crystal, symmetry, system, method, result
YTiGe, "P4/nmm, no. 129", -, r²SCAN+rVV10, ΔH_f -0.8 eV atom⁻¹
VF2, Pbcn, -, r²SCAN+U+rVV10, max. AM spin splitting 0.06 eV; average altermagnetic (AM) splitting of opposite-spin bands 0.006 eV; stabilization energy of the best altermagnetic state over the best non-altermagnetic state 0.1 meV per magnetic atom
K4IrO3Te, P42/mmc, -, r2SCAN, net spin moment 0.0 μ_B/atom
Cs2KLaP2, "Ibam, no. 72", start: r²SCAN, G0W0@r²SCAN, minimum over k of E_c(k) − E_v(k) in r2SCAN-based G0W0 2.39 eV; offset of the smallest direct gap above the band gap in G0W0 starting from r2SCAN 0.02 eV